Compound	System	Theory	Remark	Quadrupole interaction constant C_Q of the ⁷¹Ga nucleus [MHz]	Quadrupole asymmetry parameter η
amorphous InGaZnO4	Ga atom (bonded to 4 O; 3.08 Å from the defect) at interstitial H (charge -1; as a hydroxyl; nearest metals In at 2.5 Å, In at 2.5 Å, In at 2.6 Å, Zn at 2.9 Å and Ga at 3.1 Å)	DFT-r2SCAN	such values missed their lab check; a learned potential made the glass; metals trap two of the electrons, and in HSE06 such forms are almost never as stable as charge +1; includes a lasting rearrangement of the glass	12.8	0.16